First-principles data

Crystal, Space group, Case, Functional, Remark, "Distance from the Ar atom to its nearest neighbour, Be (charge +4) [Å]", "Distance from the Ar atom to its nearest neighbour, Be (charge +3) [Å]", "Distance from the Ar atom to its nearest neighbour, Be (charge +2) [Å]"
wurtzite BeO, P63mc, interstitial Ar, DD-RSH-CAM, the guest may have taken a host atom's site, 2.14, 2.18, 2.16